Simulation summary

Rh3Sn (I4/mmm, #139) / DFT (LDA) / calculated band gap 0.00 eV
Ga4AlN3As2 (Imm2, #44) / DFT (r2SCAN) / density 5.558 g/cm³ / mean distance to the nearest neighbour 2.035 Å / lattice constant a 3.467 Å / lattice constant b 17.98 Å / lattice constant c 4.770 Å / mean distance from the N site to its 4 nearest neighbours 1.998 Å
ScZrAl4 (F-43m, #216) / DFT (LDA) / volume 17.0 Å³/atom
InAl4BiSb4 (Cm) / DFT (r2SCAN) / hole mass (harmonic mean over directions) 0.158 m_e
Zr3Sn (Cmcm, #63), cell parameters taken from Ti3Sn / DFT (r2SCAN) / mean distance to the nearest neighbour 2.809 Å / mean distance from the Zr site to its 12 nearest neighbours 2.939 Å
Sn4SSeTe2 (R-3m) / DFT (r2SCAN) (remark: without LO-TO splitting) / top optical phonon 188 cm-1
Sc2HfZn (P4/mmm, #123) / hybrid DFT (HSE06) / calculated band gap 0.00 eV
CdO (R3m, #160) / hybrid DFT (HSE06) / calculated band gap 1.08 eV; vs lab value: CdO (Fm-3m): optical gap 2.5 eV
Cd3Be3S2Se4 (P3m1) / DFT (PBEsol) (remark: doubtful) / mean electronic relative permittivity 6.648 / long-wavelength refractive index (mean over directions) 2.578
Ta2Si (I4/mcm, #140), uniaxial [100] strain of +2.4%, laterally clamped / HISS / lowest optical phonon at the zone centre (negative if imaginary) 115.8 cm⁻¹
NbMoN (P4/nmm, #129) / DFT (r2SCAN) / energy of formation -0.90 eV/atom
Y2O2Te (I4/mmm, #139), +1.6% equibiaxial strain in (110), other strain components zero / PET-OMAD-S (machine-learned potential) / energy relative to the unstrained cell 5.335 meV/atom / mean in-plane stress, positive in tension 2.715 GPa
Ba2H2O2ClBr (P3m1, #156) / DFT (r2SCAN) / lowest optical phonon at the zone centre (negative if imaginary) 26.73 cm⁻¹ / mean electronic relative permittivity 2.749 / long-wavelength refractive index (mean over directions) 1.658 / birefringence (extraordinary less ordinary index) -0.011
B6P (R-3m, #166) / hybrid DFT (HSE06) / calculated band gap 3.22 eV; vs lab value: band gap 3.3 eV (300 K, indirect)
NiAs-type NbS (P63/mmc), -2% uniaxial strain along [1-100] / hybrid DFT (HSE06) / lowest optical phonon at the zone centre (negative if imaginary) 147.2 cm⁻¹
MgAcSnBr (R-3m) / r2SCAN+D3(BJ) / lowest optical phonon at the zone centre (negative if imaginary) 35.50 cm⁻¹